GGA-PBEsol predicts that Ba5Bi2OS (P4/mmm) has a hole mass (harmonic mean over directions) of 0.164 m_e, a shear modulus (Hill average) of 21.16 GPa, a Young's modulus (Hill average) of 53.28 GPa, an elastic constant C11 of 70.01 GPa and an elastic constant C12 of 19.39 GPa.

GGA-PBEsol gives Pb$_{4}$CdS$_{3}$Se$_{2}$ (I4/mmm) (remark: doubtful) a hole mass (harmonic mean over directions) of 0.257 m_e.